Computed values

We ran ωB97M(2) with measured sublimation enthalpies on the reaction Ir(CH2CHCH2)3(g) → Ir(s) + 3/2 CH3CHCH2(g) + 3/2 CH2CCH2(g) (remark: the same calculation in ωB97M-V missed its lab check) and found that its reaction enthalpy at 298 K is 1.50 eV.
We ran DFT-r2SCAN on the antiphase boundary on (112) in BN (space group F-43m) (mean of two inequivalent boundaries) and found that its expansion normal to the fault is 0.054 Å.
We ran DFT-HSE06 on V_O + H near the interface of a-Al2O3 on a-InGaZn4O7 (d_int = 1.0 Å (in a-InGaZn4O7, from interface #1)) (remark: one site in one model; not checked against measurements) and found that its binding energy (positive if bound) relative to a free H atom (charge +1 before and after) is 3.39 eV.
We ran RPBE + dilute-defect thermodynamics on an aluminum monovacancy (VAl) in ZrAl (space group Cmcm) (remark: the same calculation in r2SCAN missed its lab check on diffusion in compounds) and found that its effective (Arrhenius) formation energy at 300 °C (stoichiometric crystal) is 1.99 eV, its effective (Arrhenius) formation energy at 300 °C (0.2 at.% excess Al) is 2.60 eV and its effective (Arrhenius) formation energy at 300 °C (0.2 at.% excess Zr) is 1.39 eV.
When N2O_ads on platinum (111) is calculated with detailed balance with unit sticking on optB88-vdW//rev-vdW-DF2 (remark: the same calculation in rev-vdW-DF2 missed its lab check on binding energies), the log10 of the desorption rate constant in s⁻¹ (200 °C) is 13.0, the log10 of the desorption rate constant in s⁻¹ (300 °C) is 13.2 and the log10 of the desorption rate constant in s⁻¹ (400 °C) is 13.4.
We ran r2SCAN-D4/SMD//B3LYP-D4 with 12 explicit outer waters on the aqueous equilibrium [MoO2(O2)(OH)]⁻ + H2O2 ⇌ [MoO(O2)2(OH)(H2O)]⁻ (ligand, in any protonation state: peroxide) (remark: not checked against measurements, and ωB97M-V/SMD's mean absolute error on binding constants is 1.8 log units) and found that its log10 of the equilibrium constant at 25 °C is 5.4.
We ran CCSD(T)//ωB97X-D3(BJ) on the gas-phase dissociative ionization e⁻ + Sc(vinyl)Cl2 → Sc(vinyl)Cl + Cl⁺ + 2 e⁻ (remark: not checked against measurements) and found that its thermochemical threshold energy at 0 K is 18.27 eV.
When substitutional Mg on the Mo site in freestanding 2H-MoS2 monolayer is calculated with DFT-HSE06 (remark: a charge is only barely stable; such values missed their lab check), the transition level above valence band (-1/-2) is 2.22 eV, the transition level below conduction band (-1/-2) is 0.01 eV and the transition level relative to the vacuum level (-1/-2) is -4.16 eV.
When the reaction PF4⁺(g) → PF3⁺(g) + F(g) is calculated with ωB97M-V//ωB97X-D3(BJ) (remark: not checked against measurements), the dissociation energy at 0 K is 6.14 eV.
When titanium disilicide (space group Fddd) (C54, b < a < c, uniaxial strain ⊥ (001), transverse lattice vectors fixed) is calculated with DFT-r2SCAN, the distance between the Ti-Si neighbours that the load stretches most (at 0% tensile strain) is 2.545 Å, the distance between the Ti-Si neighbours that the load stretches most (at 1.2% tensile strain) is 2.568 Å, the distance between the Ti-Si neighbours that the load stretches most (at 3% tensile strain) is 2.601 Å, the distance between the Ti-Si neighbours that the load stretches most (at 6% tensile strain) is 2.659 Å and the distance between the Ti-Si neighbours that the load stretches most (at 9% tensile strain) is 2.717 Å.
We ran transition-state theory on r2SCAN+rVV10 on the reaction [C2H5O]* + Mo(NtBu)2(NMe2)2 → NMe2* + [C2H5O]Mo(NtBu)2(NMe2) (Mo(NtBu)2(NMe2)2 = bis(tert-butylimido)bis(dimethylamido)molybdenum) at a full inhibitor layer of ethanol (bound by EtOH + OH* → C2H5O* + H2O; 5.4 per nm²) on amorphous Al2O3 with 7.2 OH/nm² (1.11 nm² surface unit cell, gas-phase pressure of 10 Pa) (remark: not checked against measurements; crowded by its periodic images; from a constrained structure, not a true saddle; in the adsorbed product the ligand only bridges to the surface; one patch of a glass that a learned potential made; the constraint may raise the top; the products lie above the transition state; the slab has a lower form; with estimated vibrations) and found that its log10 of the net rate per site in s⁻¹, ignoring competing reactions (150 °C) is -18.6, its log10 of the net rate per site in s⁻¹, ignoring competing reactions (250 °C) is -16.2 and its log10 of the net rate per site in s⁻¹, ignoring competing reactions (350 °C) is -14.5.
When a lone Ti adatom at a square-microfaceted A step on Ni(111) is calculated with RPBE, the energy at the step's foot relative to the terrace is -0.878 eV.
When substitutional scandium (ScC) in diamond (carbon) is calculated with DD-RSH-CAM, the distance from the Sc atom to its nearest neighbour, C (charge -1) is 1.86 Å and the displacement of the Sc atom from the lattice site (charge -1) is 0.10 Å.
We ran PBEsol ΔSCF on r2SCAN+rVV10 geometries on a surface Si atom (bonded to 3 Co and Si, and to N of the adsorbate; 0.1 Å above the adsorbate-free surface's top heavy atom) beside reacted SiH2(NHtBu)2 (split into C8H21N2Si (on Co and Si) and H (on Co and Si)) on (111)-oriented CoSi2 with a bare surface ending in the atomic planes Si, Co, Si (areal coverage of 0.91 per square nanometer) (remark: its lab check passed, but had no case like this; other products may be lower) and found that its core-level Si 2p3/2 binding energy (from the Fermi level, calibrated to one measured line) is 99.70 eV and its core-level Si 2p3/2 binding-energy shift (relative to the substrate's own line) is 0.13 eV.
When the Si-Br cleavage reaction between the HF2⁻ anion and halogen-etched silicon in aqueous media (cluster model: Si(SiH3)3-Br) (associative pathway, 3 additional explicit waters, etchant concentration 1 mol/L) is calculated with DLPNO-CCSD(T)/CBS//B3LYP-D4 plus ωB97M-V/SMD solvation (remark: this method missed its lab check), the Gibbs energy of the intermediate relative to the separated reactants (adduct, 25 °C) is -15.7 kJ/mol and the Gibbs energy of the product complex relative to the separated reactants (25 °C) is -27.9 kJ/mol.
When an In atom (with a share of the trapped electrons; neighbours O at 2.09, 2.20 and 2.27 Å; nearest metal In at 3.09 Å; 1.62 Å from the defect) at an O vacancy (charge 0; the missing O was bonded to 4 In; nearest metals In at 1.6 Å, In at 2.1 Å, In at 2.1 Å and In at 2.7 Å) in amorphous In2O3 is calculated with DFT-r2SCAN (remark: such values missed their lab check, which had only other elements; a learned potential made the glass; it may ionize in a larger cell; the sign means little, as η is near 1), the quadrupole coupling C_Q of ¹¹⁵In is -226 MHz and the field-gradient asymmetry η is 0.97.
We ran PBE0-D3(BJ) on the gas-phase reaction SeEtCl → SeCl + Et and found that its bond dissociation enthalpy at 298 K is 251.2 kJ/mol and its reaction entropy at 298 K and 1 bar is 165 J/(mol K).
When an O atom (bonded to 2 In and 1 Ga at 1.91 to 2.19 Å) in amorphous In-Ga oxide (In:Ga = 1:5) (defect-free, quenched sample 1) is calculated with DFT-r2SCAN (remark: such values missed their lab check; a learned potential made the glass; the sign means little, as η is near 1), the quadrupole coupling C_Q of ¹⁷O is -3.89 MHz and the field-gradient asymmetry η is 0.93.
When an m-ZrO2 (-111) slab in vacuum (P21/c, 10 cation layers) (zero adsorbate coverage) is calculated with r2SCAN+rVV10 (remark: this method missed its lab check), the change from the bulk in the spacing between cation layers 1 and 2 (counted from the surface, mean of both faces) is 0.5 %, the change from the bulk in the spacing between cation layers 2 and 3 (counted from the surface, mean of both faces) is 0.1 %, the change from the bulk in the spacing between cation layers 3 and 4 (counted from the surface, mean of both faces) is 0.2 %, the change from the bulk in the spacing between cation layers 4 and 5 (counted from the surface, mean of both faces) is 0.1 % and the change from the bulk in the spacing between cation layers 5 and 6 (counted from the surface, mean of both faces) is 0.1 %.
When the gas-phase reaction Cu(triaz) → Cu + triaz (triaz: 1,3-diisopropyltriazenido) is calculated with PBE0-D3(BJ), the Cu-N distance to the leaving ligand in the reactant is 2.017 Å, the total Wiberg-Mayer bond order to the leaving ligand is 0.72, the Bader charge on the leaving ligand in the reactant is -0.54 e and the electronic dissociation energy to unrelaxed fragments is 277 kJ/mol.
When O on N's site next to interstitial O in β-Si3N4 (space group P63/m) (charge 0, spin 1/2, on the N site with 3 Si at a mean 1.73 Å, about Cs symmetry, nucleus: O with 2 Si at 1.65 Å, part of the defect, 4.56 Å from the atom with the most spin) is calculated with DD-PBE0 on HSE06 geometries, the isotropic ¹⁷O hyperfine coupling a is -0.04 MHz, the axial ¹⁷O hyperfine coupling b (A∥ = a + 2b) is -0.12 MHz, the quadrupole coupling eQVzz/h of ¹⁷O is -5.56 MHz and the net spin on the atom (in its Voronoi cell) is 0.000 electrons.
When interstitial O in amorphous In-Ga-O with an In/Ga atomic ratio of 3/1 (peroxide site, bond lengths at q = 0: O–In 2.20 and 2.24 Å on one end, O–Ga 1.89 Å and O–In 2.14 Å on the other, E_F = E_C, μ_O = ½E(O2)) is calculated with HISS (remark: a learned potential made the glass; not checked against measurements, and a related check on crystals missed; a single hole may be bound too weakly; one site in one model), the formation energy (charge -1) is -0.20 eV.
When the reaction MoH2Cp2* → MoHCp2* + H* on Mo(110) precovered with 11.4 O per nm² (1.75 nm² surface supercell) is calculated with harmonic transition-state theory on rev-vdW-DF2 (remark: this method missed its lab check on clean surfaces' barriers; the layer has a lower arrangement that the search missed; the barrier may be far too high, as the path may not begin at the reactant's lowest pose; the layer rearranges into a higher form than its reference, and a lower one may exist; a lower path, on which other bonds change too, may exist; may be too fast, as any rise to the separated fragments isn't counted), the log10 of the forward rate constant in s⁻¹ (200 °C) is -4.8, the log10 of the forward rate constant in s⁻¹ (300 °C) is -1.6, the log10 of the forward rate constant in s⁻¹ (400 °C) is 0.7 and the log10 of the reaction probability per collision from the gas (300 °C, if the layer doesn't block it) is -3.6.
When interstitial Al in amorphous MgSiO3 (mean over the most stable site of each cell) is calculated with DD-PBE0 on r2SCAN geometries (remark: not checked against measurements; a learned potential made the glass; charge or spin leaves the guest in some cells; an electronic state is unsure), the transition level above valence band (+1/0) is 6.57 eV.
We ran transition-state theory on ωB97M-V//r2SCAN+rVV10 on C6H6 adsorbed on model SiOCH: methylated a-SiO2, 2.8 Si-CH3 nm⁻², 1.4 OH nm⁻² (1.45 nm² surface unit cell) (remark: not checked against measurements; one patch of a glass that a learned potential made; the slab may have a lower form) and found that its Arrhenius activation energy of molecular desorption (250 °C) is 0.53 eV, its log10 of the rate constant of molecular desorption in s⁻¹ (150 °C) is 8.7, its log10 of the rate constant of molecular desorption in s⁻¹ (250 °C) is 9.9, its log10 of the rate constant of molecular desorption in s⁻¹ (350 °C) is 10.7 and its log10 of the rate constant of molecular desorption in s⁻¹ (450 °C) is 11.3.
When interstitial nitrogen diffusion in palladium silicide (space group P-62m) (direction of maximum diffusivity [001], in N2 at 1 bar, extrapolated from infinite dilution, compound phases not considered) is calculated with RPBE + harmonic transition-state theory on rescaled r2SCAN geometries and vibrations (remark: not checked against measurements; one saddle of the network is mostly a move of host atoms, with an assumed prefactor), the log10 of the permeability in atoms/(m s) (100 °C) is -26.6, the log10 of the permeability in atoms/(m s) (400 °C) is -6.9 and the log10 of the permeability in atoms/(m s) (800 °C) is 2.3.
We ran rev-vdW-DF2 on CN on Se's site in free-standing monolayer 2H-WSe2 (remark: a lower bound, as the guest's own compounds aren't counted; not checked against measurements) and found that its formation energy when neutral (W-rich, with C from graphite and N from N2 gas) is 2.34 eV and its formation energy when neutral (Se-rich, with C from graphite and N from N2 gas) is 3.08 eV.
We ran DFT-HSE06 on sodium incorporated on the germanium sublattice (NaGe) in rutile germanium dioxide (space group P42/mnm) (atoms exchanged with reservoirs of the pure elements) (remark: not checked against measurements) and found that its formation energy with Fermi level in mid gap is 6.32 eV, its most stable charge with Fermi level in mid gap is -3 e, its formation energy with Fermi level at valence band top (charge -1) is 9.44 eV, its formation energy with Fermi level at valence band top (charge -2) is 10.62 eV and its formation energy with Fermi level at valence band top (charge -3) is 12.03 eV.
We ran HSE06 on r2SCAN geometries on an In atom (bonded to 5 O at 2.03 to 2.20 Å) in amorphous In-Ga-Zn oxide (In:Ga:Zn = 10:1:1) (defect-free, quenched sample 4) (remark: such values missed their lab check, which had only other elements; a learned potential made the glass) and found that its quadrupole coupling C_Q of ¹¹⁵In is -202 MHz.
We ran DFT-r2SCAN on an isolated [001] nanowire with a diameter of 1.28 nm, made of tungsten disilicide (space group I4/mmm) (75 atoms per unit cell, composition W25Si50) (remark: this method missed its lab check on elements' work functions) and found that its work function is 4.43 eV.
We ran HSE06 on r2SCAN geometries on a Ga atom (bonded to 5 O; 3.42 Å from the defect) at an O vacancy (charge +2; the missing O was bonded to 2 In and 1 Ga; nearest metals In at 2.2 Å, In at 2.4 Å, Ga at 2.8 Å, Ga at 3.1 Å and Ga at 3.4 Å) in amorphous In-Ga mixed oxide with a molar In-to-Ga ratio of 1:1 (remark: such values missed their lab check; a learned potential made the glass; includes a lasting rearrangement of the glass) and found that its quadrupole coupling C_Q of ⁷¹Ga is -18.9 MHz.
We ran B2GP-PLYP-D3(BJ)//ωB97X-D3(BJ) on the gas-phase dissociative electron attachment e⁻ + Mo(NMe2) → Mo⁻ + NMe2 (remark: not checked against measurements) and found that its thermochemical threshold energy at 0 K is 1.76 eV.